DFT results

[rev-vdW-DF2] near-surface outward diffusion of atomic C in the Al-terminated Al3Ti(110) slab, 1.4 C atoms/nm², from its most stable site 2.15 to 4.3 Å deep to that up to 2.15 Å deep (remark: not checked against measurements; a deeper site is probably more stable; a whole plane shifted sideways, so it may depend on the slab's size): rate prefactor (300 °C) = 9.1e+12 s⁻¹
[DFT (r2SCAN)] antipolar orthorhombic (Pbca) ZrO2 with Sc on 6.25% of the cation sites and compensating vacancies on 1.56% of the O sites, clamped to the polar phase's (001) plane at +2% biaxial strain, in its own lowest orientation, one quasi-random Zr30Sc2O63 cell (remark: not checked against measurements): shortest edge of the pseudocubic cell = 4.970 Å, middle edge of the pseudocubic cell = 5.172 Å, longest edge of the pseudocubic cell = 5.382 Å
[B3LYP-D4/C-PCM with no outer waters] [VOF(OH)2](aq), tetrahedral, singlet: bond length from V to F = 1.768 Å, bond length from V to oxo = 1.570 Å, bond length from V to hydroxide = 1.756 Å
[transition-state theory on rev-vdW-DF2//r²SCAN+rVV10] model SiOCH: methylated a-SiO2, 2.8 Si-CH3 nm⁻², 1.4 OH nm⁻², reaction O-H* + Hf(NEtMe)4 → O-Hf(NEtMe)3* + HNEtMe (Hf(NEtMe)4 = tetrakis(ethylmethylamido)hafnium), 1.45 nm² cell, gas at 10 Pa (remark: not checked against measurements; an upper limit; one patch of a glass that a learned potential made; the slab may have a lower form): Arrhenius activation energy of desorption of the gaseous product (250 °C) = 0.81 eV, log10 of the rate constant of desorption of the gaseous product in s⁻¹ (250 °C) = 9.8